First-principles data

Calculations on Ru(C6H6)(chd) adsorbed on Ru(10-15) precovered with 5.9 NH per nm² (1.69 nm² cell, chd: 1,3-cyclohexadiene) with optB88-vdW//rev-vdW-DF2 (remark: the same calculation in rev-vdW-DF2 missed its lab check on clean surfaces; the layer rearranges into a higher form than its reference, and a lower one may exist; an adsorbate's ring lies on the surface, and has nearly left its metal; an adsorbed state may be short-lived; the search may have missed a lower arrangement of the layer) yield a change in E_ads with respect to the pristine surface (positive = less strongly bound) of 1.67 eV.